Simulation summary

With r2SCAN, we obtain for Cs5In(CN2)3 (space group P1) a mass density of 3.92 g/cm3, a decomposition energy ΔEd (compound minus competing phases) of 17 meV/atom and a cohesive energy (E_coh) of 4.29 eV per atom. With r2SCAN, we obtain for Mo3Ge (space group P4/nmm) a mass density of 9.73 g/cm3, a decomposition energy ΔEd (compound minus competing phases) of 124 meV/atom, a cohesive energy (E_coh) of 5.22 eV per atom and an electronic DOS g(EF) of 0.36 per eV per atom. Measurements on Mo3Ge (β-W type, Pm-3n) find a density of 9.97 g/cm³ (X-ray density). Calculations on Mg3HfPd4Cd2 (space group C2/m) with PBEsol yield a mass density of 8.70 g/cm3, a decomposition energy ΔEd (compound minus competing phases) of 12 meV/atom and an electronic DOS g(EF) of 0.36 per eV per atom. Calculations on OsW17S36 (space group Amm2) with vdW-DF3-opt2 yield a mass density of 7.69 g/cm3, a decomposition energy ΔEd (compound minus competing phases) of 41 meV/atom and an electronic DOS g(EF) of 0.11 per eV per atom. With r2SCAN+U, we obtain for CuTa12Mo11O48 (space group Cmmm) a mass density of 7.85 g/cm3 and a decomposition energy ΔEd (compound minus competing phases) of 40 meV/atom. Calculations on V3Re3OsGe (space group R-3m) with r2SCAN yield a mass density of 14.68 g/cm3, a cohesive energy (E_coh) of 6.33 eV per atom and an electronic DOS g(EF) of 0.387 per eV per atom. Calculations on W4BeB4 (space group C2/m) with r2SCAN yield a mass density of 14.44 g/cm3, a decomposition energy ΔEd (compound minus competing phases) of 20 meV/atom, a cohesive energy (E_coh) of 7.06 eV per atom and an electronic DOS g(EF) of 0.36 per eV per atom. Calculations on SrTiN2 (space group P4/nmm) with r2SCAN yield a mass density of 4.68 g/cm3, a decomposition energy ΔEd (compound minus competing phases) of -134 meV/atom and a cohesive energy (E_coh) of 5.62 eV per atom. With r2SCAN+rVV10, we obtain for CsPb2BiSe2S2 (space group R-3m) a mass density of 6.76 g/cm3, a decomposition energy ΔEd (compound minus competing phases) of 5 meV/atom and a cohesive energy (E_coh) of 3.43 eV per atom. Calculations on KCa2Y2ZrSb2Te2Br (space group P4/nmm) with LDA yield a mass density of 5.20 g/cm3, a decomposition energy ΔEd (compound minus competing phases) of 50 meV/atom and an electronic DOS g(EF) of 0.35 per eV per atom. Calculations on V13S24 (space group C2/m) with r2SCAN yield a mass density of 2.79 g/cm3, a decomposition energy ΔEd (compound minus competing phases) of 47 meV/atom, a cohesive energy (E_coh) of 4.61 eV per atom and an electronic DOS g(EF) of 0.22 per eV per atom. With r2SCAN, we obtain for Si8BC6N (space group Pmn21) a mass density of 3.18 g/cm3 and a cohesive energy (E_coh) of 6.19 eV per atom. With r2SCAN, we obtain for Mg3Ga10Ge3P16 (space group P-43n) a mass density of 3.68 g/cm3, a decomposition energy ΔEd (compound minus competing phases) of 12 meV/atom and a cohesive energy (E_coh) of 3.57 eV per atom. With r2SCANh, we obtain for Ag23PbCdO4(PO4)7 (space group P1) a mass density of 6.61 g/cm3 and a decomposition energy ΔEd (compound minus competing phases) of 30 meV/atom. Calculations on CaMnSi (space group P4/nmm) with r2SCAN+rVV10 yield a mass density of 3.32 g/cm3, a decomposition energy ΔEd (compound minus competing phases) of -55 meV/atom and a cohesive energy (E_coh) of 4.03 eV per atom. Calculations on Mo5ReAsTe7 (space group P1) with r2SCAN yield a mass density of 7.48 g/cm3, a decomposition energy ΔEd (compound minus competing phases) of 60 meV/atom, a cohesive energy (E_coh) of 4.12 eV per atom and an electronic DOS g(EF) of 0.22 per eV per atom. With r2SCAN+U, we obtain for CaCuF4 (space group I4/mcm) a mass density of 4.00 g/cm3 and a decomposition energy ΔEd (compound minus competing phases) of -13 meV/atom. Calculations on Ni2Cu (space group Pmmn) with r2SCAN yield a mass density of 9.27 g/cm3, a decomposition energy ΔEd (compound minus competing phases) of 32 meV/atom, a cohesive energy (E_coh) of 4.37 eV per atom and an electronic DOS g(EF) of 0.75 per eV per atom. With r2SCAN+rVV10, we obtain for BeSi2Te (space group R3m) a mass density of 3.77 g/cm3 and a cohesive energy (E_coh) of 4.08 eV per atom. With r2SCAN, we obtain for Li2CaHf2N4 (space group R-3m) a mass density of 7.65 g/cm3 and a cohesive energy (E_coh) of 5.71 eV per atom. With r2SCAN+rVV10, we obtain for Ac3Sc2AsS6 (space group Cmc21) a mass density of 5.55 g/cm3, a decomposition energy ΔEd (compound minus competing phases) of 101 meV/atom and a cohesive energy (E_coh) of 5.71 eV per atom. Calculations on LiRuZnSb (space group F-43m) with r2SCAN+rVV10 yield a mass density of 8.12 g/cm3, a decomposition energy ΔEd (compound minus competing phases) of 191 meV/atom, a cohesive energy (E_coh) of 3.37 eV per atom and an electronic DOS g(EF) of 0.59 per eV per atom. With r2SCAN, we obtain for ZnSiTeO6 (space group P312) a mass density of 5.71 g/cm3, a decomposition energy ΔEd (compound minus competing phases) of 65 meV/atom and a cohesive energy (E_coh) of 4.61 eV per atom. Calculations on PdIrO4 (space group P2/m) with r2SCAN yield a mass density of 9.39 g/cm3, a decomposition energy ΔEd (compound minus competing phases) of -20 meV/atom, a cohesive energy (E_coh) of 4.48 eV per atom and an electronic DOS g(EF) of 0.12 per eV per atom. Calculations on elemental silver (Ag) (space group Amm2) with r2SCAN+rVV10 yield a mass density of 9.53 g/cm3, a decomposition energy ΔEd (compound minus competing phases) of 80 meV/atom, a cohesive energy (E_coh) of 3.09 eV per atom and an electronic DOS g(EF) of 0.29 per eV per atom. When Ag (Fm-3m) is measured, the cohesive energy is 68 kcal/mol (at 0 K). When Ag (cubic close-packed, Fm-3m) is measured, the density is 10.5 g/cm³. Calculations on Li2Si2O3Se2 (space group P2) with r2SCAN yield a mass density of 2.72 g/cm3, a decomposition energy ΔEd (compound minus competing phases) of 62 meV/atom and a cohesive energy (E_coh) of 4.94 eV per atom. With r2SCAN+rVV10, we obtain for Co20TaSe42 (space group R-3) a mass density of 6.81 g/cm3, a decomposition energy ΔEd (compound minus competing phases) of 59 meV/atom, a cohesive energy (E_coh) of 3.85 eV per atom and an electronic DOS g(EF) of 0.50 per eV per atom. Calculations on MgFeRh2 (space group Fm-3m) with r2SCAN yield a mass density of 8.56 g/cm3, a decomposition energy ΔEd (compound minus competing phases) of 14 meV/atom, a cohesive energy (E_coh) of 4.71 eV per atom and an electronic DOS g(EF) of 0.44 per eV per atom. Calculations on Sc8Co12ZnSi3 (space group P-3m1) with r2SCAN yield a mass density of 6.01 g/cm3, a decomposition energy ΔEd (compound minus competing phases) of 12 meV/atom, a cohesive energy (E_coh) of 4.81 eV per atom and an electronic DOS g(EF) of 0.61 per eV per atom. Calculations on HfGe2O6 (space group P-31m) with PBEsol yield a mass density of 7.47 g/cm3 and a decomposition energy ΔEd (compound minus competing phases) of 28 meV/atom. With r2SCAN, we obtain for Ti2InB2 (space group P-6m2) a mass density of 5.98 g/cm3, a decomposition energy ΔEd (compound minus competing phases) of -24 meV/atom, a cohesive energy (E_coh) of 5.63 eV per atom and an electronic DOS g(EF) of 0.27 per eV per atom. Calculations on ScCu4Au (space group F-43m) with r2SCAN yield a mass density of 9.96 g/cm3, a decomposition energy ΔEd (compound minus competing phases) of -25 meV/atom and an electronic DOS g(EF) of 0.55 per eV per atom.